First-principles data

compound & symmetry & functional & result \\
\hline
Ag3 Cr1 F6 & R$\bar{3}$c & r²SCAN with spin–orbit coupling & local orbital moment on Cr for spin quantisation along the c axis -0.026 μB; orbital moment of Cr for a-axis magnetisation -0.026 μB \\
Cl2 F2 Mn1 Tl2 & I4/mmm & r²SCAN with spin–orbit coupling & local orbital moment on Mn for spin quantisation along the c axis 0.002 μB; Mn orbital moment for magnetization along [1 $\bar{1}$ 0] 0.003 μB \\
Fe2Ni5Cu & I4/mmm & r²SCAN with spin–orbit coupling & local orbital moment on Fe for spin quantisation along the c axis 0.052 μB; orbital moment of Fe for a-axis magnetisation 0.054 μB \\
Li2 O4 Ti1 V1 & P2/m & r²SCAN with spin–orbit coupling & V orbital moment for magnetization along [4 0 $\bar{3}$] -0.025 μB; V orbital moment for magnetization along [0.88 0 1] -0.023 μB \\
Cl6 Li1 Mn1 Sr1 & C2 & r²SCAN with spin–orbit coupling & Mn orbital moment for magnetization along [4 0 $\bar{3}$] -0.008 μB; Mn orbital moment for magnetization along the b axis 0.004 μB \\
CrVTe4 & C2/m & r²SCAN with spin–orbit coupling & Cr orbital moment for magnetization along [−0.04 0 1] 0.018 μB; V orbital moment for magnetization along [−0.04 0 1] -0.040 μB; Cr orbital moment for magnetization along the b axis 0.020 μB \\
VNi3Pd2 & Cmmm & r²SCAN with spin–orbit coupling & V orbital moment for magnetization along the b axis -0.002 μB; local orbital moment on V for spin quantisation along the c axis 0.003 μB \\
Co1 Ni1 Ru1 W1 & Pmmm & r²SCAN with spin–orbit coupling & W orbital moment for magnetization along the b axis -0.015 μB \\